Calculated properties

MoCo2B4 (Immm), (100) surface, 7.6 Å film; r2SCAN; density of states within about 0.2 eV of the Fermi level 0.484 states/eV per atom
monoclinic CuAgZr4 (No. 12); r2SCAN; density of states within about 0.2 eV of the Fermi level 0.595 states/eV per atom
InAu3, (100)-oriented film, thickness ≈ 7 Å, Cd substituted for the outermost Au; r2SCAN (remark: doubtful); density of states within about 0.2 eV of the Fermi level 0.233 states/eV per atom
(11-20)-oriented rhombohedral Bi surface, 13.7 Å slab; optB88-vdW; density of states within about 0.2 eV of the Fermi level 0.258 states/eV per atom
hexagonal MoTiN2 (No. 187); PBE; density of states within about 0.2 eV of the Fermi level 0.338 states/eV per atom; mean Fermi velocity 2.094 10⁵ m/s
CdAu, (11-20)-oriented film, thickness ≈ 8 Å, In substituted for the outermost Cd; PBE (remark: doubtful); density of states within about 0.2 eV of the Fermi level 0.314 states/eV per atom
(0 1 0)-oriented monoclinic TaZrN2 surface (No. 12), 4.6 Å slab; LDA; density of states within about 0.2 eV of the Fermi level 0.713 states/eV per atom
(0 0 1)-oriented rock-salt SiC surface (No. 225), 4.1 Å slab; LDA; density of states within about 0.2 eV of the Fermi level 0.500 states/eV per atom
monoclinic MoSnS2Se2 (No. 8); LDA; density of states within about 0.2 eV of the Fermi level 0.371 states/eV per atom
tetragonal YCaAsS (No. 123); PBEsol; density of states within about 0.2 eV of the Fermi level 0.039 states/eV per atom; shear modulus (Hill average) 49.18 GPa; Young's modulus (Hill average) 120.1 GPa; elastic constant C11 132.2 GPa; elastic constant C12 63.23 GPa; elastic constant C13 23.14 GPa
Mn2ZnAl (P4/mmm), (110) surface, 3.8 Å film; revPBE; density of states within about 0.2 eV of the Fermi level 0.916 states/eV per atom; spin polarisation near the Fermi level -52.59 %; largest spin moment on one atom 3.427 μB
cubic HgGa (No. 198); PBE; density of states within about 0.2 eV of the Fermi level 0.449 states/eV per atom